Within PBE, InGaTe2 (I222) (+1.6% biaxial strain in the (001) plane) is found to have a distance from Te to its farthest first-shell neighbor of 2.859 Å and an ε⊥ (normal to the (001) plane) of -1.362 %.
Within PBE, SiSn (R-3m) is found to have an average volume per atom of 27.8 A^3/atom.
Within WC, WVO4 (Cmmm) is found to have a N(E) within ~0.2 eV of EF of 0.499 states/eV per atom, a near-EF spin polarization of 33.81 % and a maximum site-projected spin moment of 1.468 Bohr magnetons.
Within PBE, TlBiSeTe (R3m, no. 160) (-1% biaxial strain in the (0001) plane) is found to have a calculated band gap of 0.22 eV.